DFT results

ordered Mg₀.₅Zn₀.₅O [P3m1] (+1.5% [0001] uniaxial strain) was studied in DFT (r2SCAN), where its strain energy per atom equals 1.047 meV atom⁻¹ and its uniaxial stress (tension positive) equals 2.017 GPa.
rhombohedral barium metatitanate [R3m] (+3% [0001] uniaxial strain, lateral dimensions fixed) was studied in PET-MAD-S 1.6 (machine-learned potential), where its strain energy per atom equals 7.939 meV atom⁻¹ and its uniaxial stress (tension positive) equals 6.197 GPa.
Within DFT (PBEsol), RbN₃ (rubidium azide) [P4/mmm] (+1.5% biaxial strain parallel to (100)) is found to have a strain energy per atom of 1.283 meV atom⁻¹ and an average in-plane normal stress (+ tensile, − compressive) of 0.831 GPa.
Within PET-OMat-S (machine-learned potential), zinc-blende aluminium antimonide (+1.5% biaxial (001) strain at constant perpendicular cell length) is found to have a strain energy per atom of 4.467 meV atom⁻¹ and an average in-plane normal stress (+ tensile, − compressive) of 1.527 GPa.
Within PET-OMat-S (machine-learned potential), ordered Ga₀.₅Al₀.₅N [P4/mmm] (+1.5% [110] uniaxial strain) is found to have a strain energy per atom of 1.507 meV atom⁻¹ and a uniaxial stress (tension positive) of 3.490 GPa.
wurtzite zinc monoxide (+2.25% biaxial strain parallel to (0001)) was studied in PET-OMat-S+D3(BJ) (machine-learned potential), where its strain energy per atom equals 7.658 meV atom⁻¹ and its average in-plane normal stress (+ tensile, − compressive) equals 4.399 GPa.
ordered ZnS₀.₅Te₀.₅ [P4̄m2] (+1.5% biaxial strain parallel to (001)) was studied in MACE-MPA-0 (machine-learned potential), where its strain energy per atom equals 2.202 meV atom⁻¹ and its average in-plane normal stress (+ tensile, − compressive) equals 0.932 GPa.
rock-salt barium monosulfide [Fm3̄m] (+0.8% biaxial strain parallel to (001)) was studied in PET-OMat-S+D3(BJ) (machine-learned potential), where its strain energy per atom equals 1.413 meV atom⁻¹ and its average in-plane normal stress (+ tensile, − compressive) equals 0.841 GPa.
Within PBE+D3, cuprite (red copper oxide) (+1.5% [001] uniaxial strain) is found to have a strain energy per atom of 0.111 meV atom⁻¹.
LiF [Fm-3m] (+3% uniaxial strain along [001]) was studied in DFT (PBEsol), where its strain energy per atom equals 1.726 meV atom⁻¹ and its uniaxial stress (tension positive) equals 2.745 GPa.
fluorite-type strontium dichloride (-1% biaxial strain parallel to (110)) was studied in PBE+D3(BJ), where its strain energy per atom equals 1.056 meV atom⁻¹ and its average in-plane normal stress (+ tensile, − compressive) equals -0.566 GPa.
Within PET-MAD-S 1.6 (machine-learned potential), InAl2N3 [P3m1] (+1.5% biaxial strain in the (0001) plane) is found to have a strain energy per atom of 6.532 meV atom⁻¹ and an average in-plane normal stress (+ tensile, − compressive) of 5.659 GPa.
Within DFT (PBEsol), AuLaGe [P6₃mc] (+1.6% [0001] uniaxial strain) is found to have a strain energy per atom of 1.247 meV atom⁻¹ and a uniaxial stress (tension positive) of 0.911 GPa.
Within DFT (LDA), Al₂BAs₃ [I4̄m2] (-1.5% biaxial strain parallel to (110)) is found to have a strain energy per atom of 4.213 meV atom⁻¹ and an average in-plane normal stress (+ tensile, − compressive) of -2.342 GPa.
zinc-blende ZnSe (-1.6% [001] uniaxial strain) was studied in RPBE+D3, where its strain energy per atom equals 0.752 meV atom⁻¹ and its uniaxial stress (tension positive) equals -0.630 GPa.
2H-aluminium nitride (-2% biaxial strain parallel to (0001)) was studied in PET-OMat-S (machine-learned potential), where its strain energy per atom equals 12.72 meV atom⁻¹ and its average in-plane normal stress (+ tensile, − compressive) equals -9.868 GPa.